Computed values

tetragonal Pt2PdAl [P4/mbm, #127], point defect Zn_Al, 1/8 substitution
functional: PBEsol
density of states N(E) averaged over approximately EF ± 0.4 eV: 0.579 states/eV per atom